Simulation summary

[r²SCAN+rVV10] BeHg₂Zn₂Se₅ (space group R3m): effective mass of electrons = 0.07 m₀
[rigid-ion Morse (force field)] Li₁₀Zn₄O₉ (space group P4₂/nmc), +1.5% (001) biaxial strain: strain energy per atom = 1.565 meV/atom, half-trace of the in-plane stress tensor (compression negative) = 1.792 GPa